Computed values

DFT (PBEsol) run on nickel monoaluminide (#221), random distribution of Nb on the Al sublattice, 2.8 per 100 lattice sites, or 6% of the Al sites, begun with parallel moments finished: rough share of the projected density of states at the Fermi level (on Ni) = 84 %, rough share of the projected density of states at the Fermi level (on Al) = 7 %, rough share of the projected density of states at the Fermi level (on Nb) = 10 %
r2SCAN on PBEsol geometries run on copper dialuminide (#140), random distribution of W on the Al sublattice, 6.2 per 100 lattice sites, or 9% of the Al sites finished: rough share of the projected density of states at the Fermi level (on Cu) = 40 %, rough share of the projected density of states at the Fermi level (on Al) = 26 %, rough share of the projected density of states at the Fermi level (on W) = 35 %